Calculated properties

We ran DFT (r2SCAN) on neutral V_{N} in Li4ScHf2N5 in P21/m and found that its vacancy-induced change in total magnetic moment is 0.00 μB.

We ran DFT (r2SCAN) on the (111) surface of CoNi2PtSi8 in P4/mmm (no spin) and found that its electron work function is 4.77 eV.